Simulation summary

Formula & Case & Method & Remark & E$_{seg}$ at the most favorable segregation site, relative to a substitutional site in bulk Cu (negative if bound) [eV] \\
\hline
Pb in the symmetric tilt Σ3(111)/[1$\bar{1}$0] GB of fcc Cu & 0.66 nm² per solute atom & RPBE & the same calculation in r2SCAN missed its lab check & 0.03 \\